1. Co_5 cluster on the clean TiC(100) surface, most stable isomer not lying flat on the surface: r2SCAN+rVV10 shortest Co-Co distance in the cluster 2.27 Å, nearest-neighbour distance to surface C 1.85 Å, q<sub>B</sub>(cluster) 0.36 e, net spin magnetization of the cluster by Hirshfeld partitioning 8.2 μB, cluster–support adhesion energy, E<sub>adh</sub> (gas-phase cluster fixed in the adsorbed geometry as reference, positive for binding) 8.82 eV
2. cluster of 6 Co atoms on the clean β-Mo<sub>2</sub>N(001) surface, most stable isomer not lying flat on the surface: PBEsol (remark: the program warned about an electronic state) shortest Co-Co distance in the cluster 2.17 Å, nearest-neighbour distance to surface N 1.82 Å, q<sub>B</sub>(cluster) -0.35 e, net spin magnetization of the cluster by Hirshfeld partitioning 7.9 μB, cluster–support adhesion energy, E<sub>adh</sub> (gas-phase cluster fixed in the adsorbed geometry as reference, positive for binding) 12.99 eV
3. a 2-atom Co cluster on monolayer 1T-HfS2, lowest heaped or upright form: r2SCAN+rVV10 shortest Co-Co distance in the cluster 2.31 Å, nearest-neighbour distance to surface S 2.18 Å, q<sub>B</sub>(cluster) 0.59 e, net spin magnetization of the cluster by Hirshfeld partitioning 3.9 μB, cluster–support adhesion energy, E<sub>adh</sub> (gas-phase cluster fixed in the adsorbed geometry as reference, positive for binding) 3.26 eV
4. Co_4 on Ru(0001)-(2×2)-O (0.25 ML, hcp sites), most favorable lying-down configuration: r2SCAN+rVV10 (remark: the slab's magnetism may be an artefact) shortest Co-Co distance in the cluster 2.29 Å, nearest-neighbour distance to surface O 1.95 Å, q<sub>B</sub>(cluster) 1.25 e, net spin magnetization of the cluster by Hirshfeld partitioning 8.1 μB, cluster–support adhesion energy, E<sub>adh</sub> (gas-phase cluster fixed in the adsorbed geometry as reference, positive for binding) 8.94 eV
5. cobalt cluster (n = 4) on a monolayer MoSe<sub>2</sub> support, most stable isomer not lying flat on the surface: r2SCAN+rVV10 shortest Co-Co distance in the cluster 2.28 Å, nearest-neighbour distance to surface Se 2.24 Å, q<sub>B</sub>(cluster) 0.85 e, net spin magnetization of the cluster by Hirshfeld partitioning 6.6 μB, cluster–support adhesion energy, E<sub>adh</sub> (gas-phase cluster fixed in the adsorbed geometry as reference, positive for binding) 3.72 eV
6. a 2-atom Co cluster on bare NiAl(110), lowest flat-lying form: r2SCAN+rVV10 shortest Co-Co distance in the cluster 2.74 Å, nearest-neighbour distance to surface Ni 2.29 Å, q<sub>B</sub>(cluster) -0.59 e, net spin magnetization of the cluster by Hirshfeld partitioning 4.0 μB, cluster–support adhesion energy, E<sub>adh</sub> (gas-phase cluster fixed in the adsorbed geometry as reference, positive for binding) 5.87 eV
7. adsorbed cobalt cluster of 3 atoms on the clean Ti-terminated TiN(111) surface, most favorable lying-down configuration: PBEsol (remark: the program warned about an electronic state; the slab's magnetism may be an artefact; its magnetic state differs between methods) shortest Co-Co distance in the cluster 2.42 Å, nearest-neighbour distance to surface Ti 2.33 Å, q<sub>B</sub>(cluster) -2.06 e, net spin magnetization of the cluster by Hirshfeld partitioning 2.1 μB, cluster–support adhesion energy, E<sub>adh</sub> (gas-phase cluster fixed in the adsorbed geometry as reference, positive for binding) 10.82 eV
8. a 4-atom Co cluster on Ti(0001), lowest flat-lying form: PBEsol (remark: the program warned about an electronic state; the slab's magnetism may be an artefact; its magnetic state differs between methods) shortest Co-Co distance in the cluster 2.50 Å, nearest-neighbour distance to surface Ti 2.18 Å, net spin magnetization of the cluster by Hirshfeld partitioning 0.0 μB, cluster–support adhesion energy, E<sub>adh</sub> (gas-phase cluster fixed in the adsorbed geometry as reference, positive for binding) 17.25 eV
9. Co6 cluster on Al(111), most stable isomer not lying flat on the surface: r2SCAN+rVV10 shortest Co-Co distance in the cluster 2.22 Å, nearest-neighbour distance to surface Al 2.37 Å, net spin magnetization of the cluster by Hirshfeld partitioning 10.7 μB, cluster–support adhesion energy, E<sub>adh</sub> (gas-phase cluster fixed in the adsorbed geometry as reference, positive for binding) 10.45 eV
10. a 5-atom Co cluster on Pt(111), lowest heaped or upright form: r2SCAN+rVV10 shortest Co-Co distance in the cluster 2.19 Å, nearest-neighbour distance to surface Pt 2.48 Å, q<sub>B</sub>(cluster) 1.63 e, net spin magnetization of the cluster by Hirshfeld partitioning 11.1 μB, cluster–support adhesion energy, E<sub>adh</sub> (gas-phase cluster fixed in the adsorbed geometry as reference, positive for binding) 11.08 eV
11. Co_2 cluster on the clean ZrN(100) surface, most favorable lying-down configuration: r2SCAN+rVV10 shortest Co-Co distance in the cluster 2.24 Å, nearest-neighbour distance to surface N 1.86 Å, q<sub>B</sub>(cluster) -0.55 e, net spin magnetization of the cluster by Hirshfeld partitioning 3.2 μB, cluster–support adhesion energy, E<sub>adh</sub> (gas-phase cluster fixed in the adsorbed geometry as reference, positive for binding) 4.70 eV
12. a 6-atom Co cluster on Co(0001), lowest heaped or upright form: RPBE shortest Co-Co distance in the cluster 2.23 Å, nearest-neighbour distance to surface Co 2.34 Å, q<sub>B</sub>(cluster) 0.18 e, net spin magnetization of the cluster by Hirshfeld partitioning 11.9 μB, cluster–support adhesion energy, E<sub>adh</sub> (gas-phase cluster fixed in the adsorbed geometry as reference, positive for binding) 9.73 eV
13. Co6 cluster on Rh(111), most favorable lying-down configuration: PBEsol shortest Co-Co distance in the cluster 2.37 Å, nearest-neighbour distance to surface Rh 2.38 Å, q<sub>B</sub>(cluster) 1.03 e, net spin magnetization of the cluster by Hirshfeld partitioning 11.7 μB, cluster–support adhesion energy, E<sub>adh</sub> (gas-phase cluster fixed in the adsorbed geometry as reference, positive for binding) 14.72 eV
14. a 2-atom Co cluster on bare MgO(100), lowest heaped or upright form: r2SCAN+rVV10 shortest Co-Co distance in the cluster 2.18 Å, nearest-neighbour distance to surface O 1.86 Å, q<sub>B</sub>(cluster) -0.14 e, net spin magnetization of the cluster by Hirshfeld partitioning 4.0 μB, cluster–support adhesion energy, E<sub>adh</sub> (gas-phase cluster fixed in the adsorbed geometry as reference, positive for binding) 1.83 eV
15. 5-atom Co nanocluster on a single-layer 1T-PtSe<sub>2</sub> nanosheet, most favorable lying-down configuration: r2SCAN+rVV10 (remark: the flat form isn't level) shortest Co-Co distance in the cluster 2.32 Å, nearest-neighbour distance to surface Se 2.31 Å, q<sub>B</sub>(cluster) 1.54 e, net spin magnetization of the cluster by Hirshfeld partitioning 10.0 μB, cluster–support adhesion energy, E<sub>adh</sub> (gas-phase cluster fixed in the adsorbed geometry as reference, positive for binding) 5.20 eV
16. a 2-atom Co cluster on bare tetragonal W2N(001), of the β-Mo2N type, lowest form found, including any reaction with the surface: PBEsol (remark: it reacts with the surface, and a lower structure may well be missing; the surface is metastable, as it has a lower form) shortest Co-Co distance in the cluster 2.42 Å, nearest-neighbour distance to surface N 1.81 Å, q<sub>B</sub>(cluster) -0.71 e, net spin magnetization of the cluster by Hirshfeld partitioning 0.0 μB, cluster–support adhesion energy, E<sub>adh</sub> (gas-phase cluster fixed in the adsorbed geometry as reference, positive for binding) 9.48 eV
17. a 2-atom Co cluster on bare θ-TaN(0001), ending in Ta, lowest flat-lying form: PBEsol (remark: its magnetic state differs between methods) shortest Co-Co distance in the cluster 2.82 Å, nearest-neighbour distance to surface Ta 2.40 Å, q<sub>B</sub>(cluster) -1.11 e, net spin magnetization of the cluster by Hirshfeld partitioning 0.0 μB, cluster–support adhesion energy, E<sub>adh</sub> (gas-phase cluster fixed in the adsorbed geometry as reference, positive for binding) 9.79 eV
18. Co_5 on the α-cristobalite SiO<sub>2</sub>(101) surface, surface F concentration 4.9 nm⁻², most favorable lying-down configuration: r2SCAN+rVV10 (remark: the flat form isn't level) shortest Co-Co distance in the cluster 2.22 Å, nearest-neighbour distance to surface F 2.33 Å, q<sub>B</sub>(cluster) 0.15 e, net spin magnetization of the cluster by Hirshfeld partitioning 10.9 μB, cluster–support adhesion energy, E<sub>adh</sub> (gas-phase cluster fixed in the adsorbed geometry as reference, positive for binding) 0.73 eV
19. a 5-atom Co cluster on Mo(110), lowest heaped or upright form: r2SCAN+rVV10 shortest Co-Co distance in the cluster 2.30 Å, nearest-neighbour distance to surface Mo 2.40 Å, q<sub>B</sub>(cluster) -0.82 e, net spin magnetization of the cluster by Hirshfeld partitioning 9.2 μB, cluster–support adhesion energy, E<sub>adh</sub> (gas-phase cluster fixed in the adsorbed geometry as reference, positive for binding) 11.96 eV
20. Co6 cluster on Ag(111), most favorable lying-down configuration: r2SCAN+rVV10 shortest Co-Co distance in the cluster 2.34 Å, nearest-neighbour distance to surface Ag 2.58 Å, q<sub>B</sub>(cluster) 0.64 e, net spin magnetization of the cluster by Hirshfeld partitioning 12.3 μB, cluster–support adhesion energy, E<sub>adh</sub> (gas-phase cluster fixed in the adsorbed geometry as reference, positive for binding) 7.87 eV
21. Co5 cluster on Ir(111), most stable isomer not lying flat on the surface: r2SCAN+rVV10 shortest Co-Co distance in the cluster 2.34 Å, nearest-neighbour distance to surface Ir 2.40 Å, q<sub>B</sub>(cluster) 1.29 e, net spin magnetization of the cluster by Hirshfeld partitioning 10.7 μB, cluster–support adhesion energy, E<sub>adh</sub> (gas-phase cluster fixed in the adsorbed geometry as reference, positive for binding) 11.03 eV
22. a 4-atom Co cluster on bare Si(100), with buckled dimers (p(2×2)), lowest flat-lying form: r2SCAN+rVV10 (remark: an atom lies within the surface; its magnetic state differs between methods; the flat form isn't level) shortest Co-Co distance in the cluster 2.40 Å, nearest-neighbour distance to surface Si 2.21 Å, net spin magnetization of the cluster by Hirshfeld partitioning 5.5 μB, cluster–support adhesion energy, E<sub>adh</sub> (gas-phase cluster fixed in the adsorbed geometry as reference, positive for binding) 11.16 eV
23. cobalt cluster (n = 4) on a monolayer WSe<sub>2</sub> support, most stable isomer not lying flat on the surface: r2SCAN+rVV10 shortest Co-Co distance in the cluster 2.29 Å, nearest-neighbour distance to surface Se 2.21 Å, q<sub>B</sub>(cluster) 0.58 e, net spin magnetization of the cluster by Hirshfeld partitioning 6.1 μB, cluster–support adhesion energy, E<sub>adh</sub> (gas-phase cluster fixed in the adsorbed geometry as reference, positive for binding) 2.78 eV
24. a 4-atom Co cluster on bare RuO2(110), lowest flat-lying form: PBEsol (remark: the slab's magnetism may be an artefact) shortest Co-Co distance in the cluster 2.18 Å, nearest-neighbour distance to surface O 1.85 Å, q<sub>B</sub>(cluster) 1.92 e, net spin magnetization of the cluster by Hirshfeld partitioning 7.8 μB, cluster–support adhesion energy, E<sub>adh</sub> (gas-phase cluster fixed in the adsorbed geometry as reference, positive for binding) 9.30 eV